r²SCAN+rVV10 run on P42/nmc tetragonal Hf0.25Zr0.75O2, Sc on 12.5% of cation sites, compensating O vacancies on 3.12% of O sites, stress-free, Zr21Hf7Sc4O62 SQS supercell, one configuration (remark: this method missed its lab check) finished: relative energy with respect to the ferroelectric Pca2_1 phase = -3.7 meV per formula unit
r²SCAN+rVV10 run on unsupported 5-cation-layer (111) slab cleaved from ferroelectric o-ZrO2 (Pca21), polar c axis, 1 O adsorbed as peroxide per 46 Å² cell on each surface (remark: not checked against measurements; includes the effect of the field from its faces' net charge; it may have no barrier to the lower form; only metastable) finished: excess stress per surface in the direction of the 7.17 Å cell edge (positive values tensile) = 3.25 N/m, absolute off-diagonal in-plane component of the excess stress tensor per face, with one axis along the 7.17 Å cell edge = 0.37 N/m
DFT-PBEsol run on NH2/NH-terminated β-Si3N4(0001) (6.0 NH2 nm⁻², 6.0 NH nm⁻²), band of the antisymmetric deformation of CH3 bonded to C (mixed with the antisymmetric deformation of CH3 bonded to N; 3 modes per cell) at the reacting site before the step N-Hf(NH2)(NEtMe)2* + NH3 → N-Hf(NH2)2(NEtMe)* + HNEtMe (earlier: Hf(NEtMe)4 binds at N-H and loses NEtMe as HNEtMe, then NH3 replaces the grafted group's NEtMe with NH2, releasing HNEtMe), 1.5 nm² per periodic cell (remark: not checked against measurements) finished: infrared band strength per cell for out-of-plane polarisation = 8.3 km/mol
DFT-r2SCAN run on tetragonal titanium aluminide (TiAl) (P4/mmm), CuAu-type (L1₀), relaxed shear in the (001)[100] slip system (remark: run without spin, though a magnetic state lies lower at the highest stress) finished: true stress in shear at 1.4% strain = 1.74 GPa, true stress in shear at 3.5% strain = 4.32 GPa, true stress in shear at 7% strain = 8.42 GPa, true stress in shear at 10.5% strain = 12.1 GPa, true stress in shear at 14% strain = 15.1 GPa, true stress in shear at 17.5% strain = 17.0 GPa
r²SCAN with HSE06 band edges run on YAG garnet, Re-on-Y substitution (Re_{Y}) (remark: spin-orbit coupling matters here, and is left out; less sure for a partly filled d or f shell; an unsure finite-size correction; the host's gap may be too narrow) finished: (+3/+2) level relative to the valence band maximum = 1.33 eV, (+3/+2) level's depth below the conduction band minimum = 4.92 eV
PBEsol on rescaled r²SCAN geometries run on RuSi (Pm-3m), He trapped at a vacancy of Si, He next to 8 Ru and 6 Si (remark: not checked against measurements) finished: ZPE-uncorrected E_bind(He_i–vacancy) with attraction taken as positive = 4.42 eV, zero-point-corrected vacancy binding energy E_bind of interstitial He (ZPE from r2SCAN, positive when binding is favorable) = 4.45 eV
r²SCAN+rVV10 run on bare (001) surface of monoclinic WO3, ligand transfer O* + SO2Cl2 → O-SO2Cl* + Cl*, which hands Cl to a top W atom (originally bonded to 5 O), 1.08 nm² slab cell (remark: not checked against measurements) finished: activation barrier relative to the adsorbed state = 1.87 eV, TS energy relative to separated reactants = 1.05 eV, reverse reaction barrier = 2.27 eV, Ea,overall (largest rise from any state to a later one) = 1.87 eV
rev-vdW-DF2//r²SCAN+rVV10 run on HfF4(100), ligand transfer F* + Al(CH3)3 → CH3* + AlF(CH3)2, which hands CH3 to a top Hf atom (originally bonded to 6 F; already with 1 CH3 in place of as many F), 1.52 nm² cell (remark: not checked against measurements) finished: energy of adsorption before the reaction step (negative if bound) = -0.87 eV, reaction energy before product desorption, relative to the separated reactants = -1.06 eV, reaction energy with the surface in its lowest-energy configuration found, separated reactants to separated products = 0.45 eV
r²SCAN+rVV10 run on (10-10) surface of fluorinated wurtzite-type ZnO, 11.9 F atoms/nm², ligand transfer F* + Sn(CH3)4 → CH3* + SnF(CH3)3, which hands CH3 to a top Zn atom (originally bonded to 4 F and 1 O), 1.34 nm² slab cell (remark: the surface is metastable, as it has a lower form) finished: Bader charge of the reacting Zn at the TS = 1.25 e, Bader charge of the reacting F at the TS = -0.79 e, Bader charge of the reacting Sn at the TS = 1.73 e, Bader charge of the reacting C at the TS = -0.41 e
ωB97M-V//r²SCAN+rVV10 run on α-AlF3(11-20), reaction Al* + F* + C2H6(g) → Al(C2H5)* + HF(g) at a top Al atom (originally bonded to 5 F), 1.39 nm² cell (remark: not checked against measurements) finished: reaction energy of ligand uptake = 1.78 eV
DFT-HSE06 run on β-gallium oxide (C2/m), Hf–Fe complex (Hf_{Ga}–Fe_{Ga}), net charge +1, electron spin 5/2, host Ga sites with 6 bonds to O averaging 2.00 Å and 6 averaging 2.00 Å, symmetry close to C1 finished: spin population summed over all Fe atoms = 4.30 electrons, spin population summed over all Ga atoms = 0.03 electrons, spin population summed over all Hf atoms = 0.00 electrons, spin population summed over all O atoms = 0.66 electrons
LAK on r²SCAN geometries run on indium gallium oxide (amorphous, 1 In per 5 Ga), O atom (bonded to 2 In and 2 Ga at 1.88 to 2.32 Å), undefected host, quenched structure no. 8 (remark: such values missed their lab check; a learned potential made the glass) finished: ¹⁷O C_Q = 1.82 MHz
r²SCAN with semicore states run on indium gallium oxide (amorphous, 1 In per 2 Ga), In atom (bonded to 7 O at 2.16 to 2.32 Å), undefected host, quenched structure no. 6 (remark: such values missed their lab check, which had only other elements; a learned potential made the glass) finished: ¹¹⁵In NQCC (C_Q) = -67 MHz
optB88-vdW on rev-vdW-DF2 geometries run on clean hexagonal La2O3(0001), ordered monolayer of the carboxylic acid C5H10O2 (R-COOH → RCOO* + H*, R = butyl, H* on a surface anion) (remark: not checked against measurements; a small difference, which magnifies errors; at one density or more, includes a rearrangement of the surface) finished: differential reaction energy per molecule from 2.99 to 3.74 molecules/nm² (negative = favorable) = -2.8 eV, differential reaction energy per molecule from 3.74 to 4.99 molecules/nm² (negative = favorable) = -1.9 eV
DFT-PBEsol run on bare Mo(110), band of the antisymmetric C-H stretch of CH3 bonded to O (2 modes per cell) at the reacting site before the step OMe* + H* → MeOH (earlier: MeOH dissociates at a bond to H), 1.1 nm² cell (remark: not checked against measurements) finished: infrared band strength per cell for out-of-plane polarisation = 0.1 km/mol
B3LYP-D4/C-PCM run on the intermediate in the aqueous cleavage of the Ge-Ge bond of GeH2-Ge on an edge of a ten-atom cage cut from germanium and capped with H, as on a (100) face (a cluster model of germanium) by HF2⁻, 3 further explicit waters, etchant at 1 mol/L, direct path with no adduct; at this point: with the bond broken and a new group on the center finished: length of the Ge–Ge bond to the leaving group = 3.563 Å, interatomic distance between Ge and F in the new bond = 1.893 Å, angle between the newly formed bond and the leaving-group bond = 162 °
r²SCAN with a full core hole run on amorphous In-Ga-Zn-O (In:Ga:Zn = 2:1:1), O atom (neighbours Ga at 1.93 Å (which has 5 O), Zn at 1.98 Å (4 O), In at 2.25 Å (5 O), In at 2.37 Å (5 O); 2.55 Å from the defect) at an O vacancy (charge 0; the missing O was bonded to 1 In, 1 Ga and 1 Zn; nearest metals Ga at 1.4 Å, In at 1.8 Å, Zn at 2.0 Å, In at 3.6 Å and In at 3.8 Å), broadened by 1 eV, energy scale aligned to the experimental peak of ZnO (remark: such values missed their lab check; a learned potential made the glass) finished: O K-edge onset energy (σ = 0.25 Mb) = 531.54 eV, centroid energy of the O K-edge absorption spectrum between 528 and 548 eV = 538.54 eV, position of the 1st of 4 absorption peaks at the O K edge = 533.6 eV, E_peak (O K-edge XAS, 2nd of 4 peaks) = 536.8 eV, O K-edge absorption peak energy (3rd of 4 peaks) = 540.2 eV, location of the 4th of 4 maxima in the O K-edge absorption cross-section = 543.6 eV
LAK on r²SCAN geometries run on amorphous In-Ga-Zn-O (In:Ga:Zn = 3:1:1), O atom (bonded to 1 In and 2 Ga; 2.70 Å from the defect) at an O vacancy with one H 3.9 Å away (charge -1; as H on metal; the missing O was bonded to 2 In and 1 Zn; the metals nearest to the vacant site are Ga at 1.1 Å, Zn at 1.8 Å, Zn at 2.0 Å, In at 3.3 Å and Zn at 3.4 Å) (remark: such values missed their lab check; a learned potential made the glass; it may ionize in a larger cell; metals trap two of the electrons, and in HSE06 such forms are almost never as stable as charge +1) finished: ¹⁷O C_Q = 5.53 MHz
LDA on PBEsol geometries run on amorphous Co65Ti35, melt-quenched, begun with parallel moments (remark: a learned potential made the glass) finished: mean site moment size = 0.14 μ_B, largest per-atom magnetic moment in magnitude = 1.12 μ_B
r²SCAN with semicore states run on amorphous In-Ga-Zn-O (In:Ga:Zn = 3:2:1), O atom (bonded to 3 In and 1 Zn at 2.02 to 2.21 Å), undefected host, quenched structure no. 4 (remark: such values missed their lab check; a learned potential made the glass) finished: ¹⁷O C_Q = 1.58 MHz
HSE06 on r²SCAN geometries run on amorphous In-Ga-Zn-O (In:Ga:Zn = 5:1:6), O atom (bonded to 3 In and 1 Zn; 3.69 Å from the defect) at two interstitial H from a split H2 (charge 0; as one H on metal and a hydroxyl; the metals nearest to either H are Zn at 1.7 Å, Zn at 1.8 Å, In at 2.7 Å, Zn at 2.7 Å and Zn at 2.7 Å) (remark: such values missed their lab check; a learned potential made the glass) finished: ¹⁷O C_Q = 3.27 MHz
DD-r²SCAN run on alpha-quartz silica (P3221), Na–Hf complex (Na_{i}–Hf_{Si}), N↑ − N↓ equivalent to 0 μB at q = +1 and 1 μB at q = 0 (remark: one charge is never the lowest (negative U); from an extrapolated curve; such values missed their lab check) finished: E(q = 0, Req of q = +1) − E(q = 0, Req of q = 0) = 1.83 eV, S (q = 0, from the q = +1 geometry) = 60
r²SCAN+rVV10 run on bulk CuCl (F-43m), etch reaction CuCl(s) + CH3SH(g) → Cu(SCH3)(g) + HCl(g) finished: overall reaction energy per atom removed = 2.98 eV
r²SCAN+rVV10//rev-vdW-DF2 run on reaction 1/2 [CoCl2]2(g) + 1/3 B2H6(g) → Co(s) + 2/3 BCl3(g) + H2(g) (remark: this method missed its lab check, putting depositions too far uphill) finished: ΔE_elec of reaction = -1.09 eV, free energy of reaction, ΔGr, at 200 °C and a partial pressure of 1 bar for each gas = -1.48 eV, free energy of reaction, ΔGr, at 300 °C and a partial pressure of 1 bar for each gas = -1.54 eV, free energy of reaction, ΔGr, at 400 °C and a partial pressure of 1 bar for each gas = -1.60 eV
binary-encounter-Bethe (BEB) theory on G0W0 levels//ωB97X-D3(BJ) run on gaseous BMe(PH3), name: methyl(phosphine)boron (remark: not checked against measurements; a ground state's spin is unsure) finished: total ionization cross section at an incident electron energy of 8 eV = 0.358 Å², total ionization cross section at an incident electron energy of 10 eV = 1.12 Å², total ionization cross section at an incident electron energy of 12 eV = 1.75 Å², total ionization cross section at an incident electron energy of 15 eV = 2.94 Å², total ionization cross section at an incident electron energy of 20 eV = 5.60 Å², total ionization cross section at an incident electron energy of 30 eV = 8.97 Å²
CCSD(T)//ωB97X-D3(BJ) run on gas-phase dissociative electron attachment e⁻ + ZnMe(OAc) → ZnMe⁻ + OAc (remark: not checked against measurements) finished: thermodynamic energy threshold E_thr at 0 K = 3.94 eV
ωB97M-V/SMD//B3LYP-D4 run on third transition state of the Si-Ge bond rupture mechanism in the wet etching of SiGe by aqueous NH2O⁻ (cluster model SiH2(OH)-GeH3), 3 further explicit waters, etchant at 1 mol/L, associative path; at this point: H transfer finished: IAO partial charge of the central Si = 1.34 e, intrinsic atomic orbital (IAO) charge of the departing germanium = -0.10 e
transition-state theory with Eckart tunneling on ωB97M-V//ωB97X-D3(BJ) run on the gas-phase protolysis SnCl2 + PH3 → Sn(PH2)Cl + HCl (remark: this method missed its lab check on rates) finished: log10 P_rxn (per collision, T = 100 °C, high-pressure limit) = -16.6, log10 P_rxn (per collision, T = 200 °C, high-pressure limit) = -13.9, log10 P_rxn (per collision, T = 300 °C, high-pressure limit) = -12.1, log10 P_rxn (per collision, T = 400 °C, high-pressure limit) = -10.8
PBEsol ΔSCF on r²SCAN+rVV10 geometries run on adsorbate-free Ta(110), Mo atom (bonded to 4 Ta of the surface) of reacted MoCl5 (split into Mo (on Ta) and 5 × Cl (on Ta)), adsorbed at a surface density of 0.81 × 10¹⁴ per cm² (remark: not checked against measurements; other products may be lower; less sure for a transition metal in a compound) finished: Mo 3d5/2 core-level shift vs. Mo bonded to 6 C in gaseous molybdenum hexacarbonyl (adsorbate-free surface work function added) = -3.16 eV
r²SCAN-D4//ωB97X-D3(BJ) run on pre-reaction complex of the gas-phase ligand exchange Mo(CH3)Cl4 + Al(CH3)3 → Mo(CH3)2Cl3 + Al(CH3)2Cl, doublet state (remark: not checked against measurements) finished: ΔH_298 with respect to the isolated reactants = -37.7 kJ mol⁻¹
DFT-PBEsol run on GB diffusion of Mg in the Σ5 (310)[001] symmetric tilt GB of fcc Al (remark: the same calculation in r2SCAN missed its lab check) finished: relative energy of substitutional Mg, referenced to the most stable Mg state there = 0.00 eV, relative stability of the Mg_Al–V_Al pair (energy above the most stable Mg state there) = 0.61 eV, energy of interstitial or interstitialcy Mg above the most favourable Mg configuration there = 0.37 eV
DFT-HSE06 run on alpha-quartz germanium dioxide, Y–Al complex (Y_{Ge}–Al_{Ge}), energetically preferred configuration in each charge state (remark: not checked against measurements) finished: (0/−1) level relative to the valence band maximum = 2.75 eV, pressure dependence of the (0/-1) level above EV, d(ET − EV)/dP = 83 meV/GPa, d[EC − ε(0/-1)]/dP = -27 meV/GPa